Calculated properties

Crystal, System, Method, Remark, "Binding energy of the dissolved species in the host (free gas as zero, negative if bound) [eV]"
hydrogenated amorphous silicon (a-Si:H) containing 10% hydrogen (H12Si108 supercell), "one Ar atom, site of lowest insertion energy in one supercell, nearest atom of the unperturbed glass 2.83 Å from its center, tightest contact Ar–Si 2.98 Å", rev-vdW-DF2 on r²SCAN+rVV10 geometries, not checked against measurements; a learned potential made the glass, 0.53